Simulation summary

crystal & symmetry & system & theory & result \\
\hline
Al2LaSbO6 & P4/mmm & 1 + 1 superlattice & GGA-PBEsol & volume 11 Å³/atom \\
EuCd2SbAs & P-3m1 & 2 + 2 superlattice & GGA-PBE & density of states within about 0.4 eV of the Fermi level 0.578 states/eV per atom; spin polarisation near the Fermi level 77.25 %; largest spin moment on one atom 6.604 μB \\
GaSe & - & sheet, two layers, parallel, Se over Se & rev-vdW-DF2 & electron affinity 4.3 eV \\
Cu2ScGaO4 & P-3m1 & 1 + 1 superlattice & GGA-PBEsol & volume 12 Å³/atom \\